Calculated properties

Ag4LaBa (space group Pmmm, no. 47) / DFT (r2SCAN) / electron occupation of the 4d subshell per silver atom 9.8 / band center ε_4d − E_F of occupied Ag states -5.00 eV
Sb2TeSe2 (space group R3m) / r2SCAN+rVV10 / electron occupation of the 5s subshell per antimony atom 1.9 / centroid of the occupied Sb 5s PDOS (E_VBM = 0) -8.71 eV / electron occupation of the 5p subshell per antimony atom 2.6 / electron occupation of the 5s subshell per tellurium atom 1.9 / centroid of the occupied Te 5s PDOS (E_VBM = 0) -11.19 eV / electron occupation of the 5p subshell per tellurium atom 4.2
Sr5Ca3Co6Fe2O24 (space group P1) / r2SCAN+U / electron occupation of the 3d subshell per cobalt atom 6.8 / band center ε_3d − E_F of occupied Co states -5.01 eV / electron occupation of the 3d subshell per iron atom 5.6 / band center ε_3d − E_F of occupied Fe states -5.87 eV / electron occupation of the 2p subshell per oxygen atom 5.1 / band center ε_2p − E_F of occupied O states -2.62 eV
Ga2Mg8Ge (space group C2/m, no. 12) / DFT (r2SCAN) / electron occupation of the 4s subshell per gallium atom 1.6 / band center ε_4s − E_F of occupied Ga states -6.67 eV / electron occupation of the 4p subshell per gallium atom 3.9 / band center ε_4p − E_F of occupied Ga states -2.59 eV / electron occupation of the 4s subshell per germanium atom 1.8 / band center ε_4s − E_F of occupied Ge states -8.85 eV
ScSe2H (space group Pmn21, no. 31) / r2SCAN+rVV10 / electron occupation of the 3d subshell per scandium atom 1.6 / electron occupation of the 1s subshell per hydrogen atom 0.6 / centroid of the occupied H 1s PDOS (E_VBM = 0) -4.85 eV / electron occupation of the 4p subshell per selenium atom 4.7 / centroid of the occupied Se 4p PDOS (E_VBM = 0) -2.55 eV
Ag3NpCl8 (space group R-3m) / r2SCAN+rVV10 / electron occupation of the 4d subshell per silver atom 9.8 / band center ε_4d − E_F of occupied Ag states -2.40 eV / electron occupation of the 6d subshell per neptunium atom 2.1 / electron occupation of the 5f subshell per neptunium atom 3.8 / band center ε_5f − E_F of occupied Np states -1.14 eV / electron occupation of the 3p subshell per chlorine atom 5.4
Ba2Pt4InSn3 (space group P-4m2) / DFT (r2SCAN) / electron occupation of the 5p subshell per indium atom 2.1 / band center ε_5p − E_F of occupied In states -3.21 eV / electron occupation of the 5s subshell per tin atom 1.5 / band center ε_5s − E_F of occupied Sn states -7.58 eV / electron occupation of the 5p subshell per tin atom 2.9 / band center ε_5p − E_F of occupied Sn states -3.15 eV
C10H4AgN2S8 (space group Pnnm, no. 58) / r2SCAN+rVV10 / electron occupation of the 4d subshell per silver atom 9.7 / band center ε_4d − E_F of occupied Ag states -3.52 eV / electron occupation of the 2p subshell per carbon atom 2.6 / band center ε_2p − E_F of occupied C states -6.06 eV / electron occupation of the 2p subshell per nitrogen atom 3.6 / band center ε_2p − E_F of occupied N states -3.72 eV
Ru2NbTaSb2 (space group Pm, no. 6) / DFT (r2SCAN) / electron occupation of the 5d subshell per tantalum atom 3.8 / centroid of the occupied Ta 5d PDOS (E_VBM = 0) -2.15 eV / electron occupation of the 4d subshell per niobium atom 4.1 / centroid of the occupied Nb 4d PDOS (E_VBM = 0) -2.08 eV / electron occupation of the 4d subshell per ruthenium atom 7.5 / centroid of the occupied Ru 4d PDOS (E_VBM = 0) -2.43 eV
BaCaPd2In2 (space group P-3m1) / DFT (r2SCAN) / electron occupation of the 5p subshell per barium atom 6.0 / band center ε_5p − E_F of occupied Ba states -14.02 eV / electron occupation of the 4d subshell per palladium atom 9.5 / band center ε_4d − E_F of occupied Pd states -2.84 eV / electron occupation of the 5s subshell per indium atom 1.5 / band center ε_5s − E_F of occupied In states -5.46 eV
Al2La2Ca (space group Cmmm, no. 65) / DFT (r2SCAN) / electron occupation of the 5d subshell per lanthanum atom 2.3 / band center ε_5d − E_F of occupied La states -1.06 eV / electron occupation of the 4f subshell per lanthanum atom 0.1 / band center ε_4f − E_F of occupied La states -0.81 eV / electron occupation of the 3p subshell per aluminum atom 2.3 / band center ε_3p − E_F of occupied Al states -1.43 eV
UPaSbN2 (space group I4mm, no. 107) / DFT (r2SCAN) / electron occupation of the 2p subshell per nitrogen atom 3.6 / band center ε_2p − E_F of occupied N states -4.04 eV